Computed values

AgAuCu2 (I4/mmm)
functional: r2SCAN+D3(BJ)
basal-plane ρλ: 8.165 10⁻¹⁶ Ω m²
ρλ along the c-axis: 8.111 10⁻¹⁶ Ω m²

YTiIr2 (P4/mmm)
functional: r2SCAN meta-GGA
basal-plane ρλ: 14.98 10⁻¹⁶ Ω m²
ρλ along the c-axis: 8.554 10⁻¹⁶ Ω m²

MoSbSi (P4/nmm)
functional: DFT (PBEsol)
basal-plane ρλ: 12.05 10⁻¹⁶ Ω m²
ρλ along the c-axis: 20.55 10⁻¹⁶ Ω m²
Voigt-Reuss-Hill Poisson ratio ν_VRH: 0.310

La2N (P4/mmm), on the lattice of La2O
functional: DFT (PBEsol)
basal-plane ρλ: 10.62 10⁻¹⁶ Ω m²
ρλ along the c-axis: 11.04 10⁻¹⁶ Ω m²

Ru (R-3m)
functional: DFT (PBEsol)
basal-plane ρλ: 4.619 10⁻¹⁶ Ω m²
ρλ along the c-axis: 8.935 10⁻¹⁶ Ω m²

AgAu2Zn (P4/mmm)
functional: r2SCAN meta-GGA
basal-plane ρλ: 8.295 10⁻¹⁶ Ω m²
ρλ along the c-axis: 11.14 10⁻¹⁶ Ω m²

Au2MoZr3 (P4/mmm)
functional: DFT (PBEsol)
basal-plane ρλ: 10.11 10⁻¹⁶ Ω m²
ρλ along the c-axis: 14.46 10⁻¹⁶ Ω m²
Voigt-Reuss-Hill Poisson ratio ν_VRH: 0.382
longitudinal acoustic velocity (polycrystalline average): 4.266 km s⁻¹
speed of sound (shear waves, polycrystal): 1.862 km s⁻¹
Debye temperature from elastic constants: 234.9 K

GaHfMo (I4mm)
functional: r2SCAN meta-GGA
basal-plane ρλ: 17.45 10⁻¹⁶ Ω m²
ρλ along the c-axis: 9.607 10⁻¹⁶ Ω m²

AsHf2 (I4/mmm)
functional: r2SCAN meta-GGA
basal-plane ρλ: 21.69 10⁻¹⁶ Ω m²
ρλ along the c-axis: 8.465 10⁻¹⁶ Ω m²

YTiZr (P3m1), on the lattice of YScZr
functional: r2SCAN meta-GGA
basal-plane ρλ: 11.28 10⁻¹⁶ Ω m²
ρλ along the c-axis: 16.46 10⁻¹⁶ Ω m²

BaCoGe2Rh (I-4m2)
functional: DFT (PBEsol)
basal-plane ρλ: 33.60 10⁻¹⁶ Ω m²
ρλ along the c-axis: 21.04 10⁻¹⁶ Ω m²
Voigt-Reuss-Hill Poisson ratio ν_VRH: 0.251
longitudinal acoustic velocity (polycrystalline average): 4.176 km s⁻¹
speed of sound (shear waves, polycrystal): 2.406 km s⁻¹
Debye temperature from elastic constants: 294.6 K

BaO2Sc2 (I4/mmm)
functional: DFT (PBEsol)
basal-plane ρλ: 47.24 10⁻¹⁶ Ω m²
ρλ along the c-axis: 35.81 10⁻¹⁶ Ω m²
Voigt-Reuss-Hill Poisson ratio ν_VRH: 0.253
longitudinal acoustic velocity (polycrystalline average): 4.307 km s⁻¹
speed of sound (shear waves, polycrystal): 2.475 km s⁻¹
Debye temperature from elastic constants: 285.3 K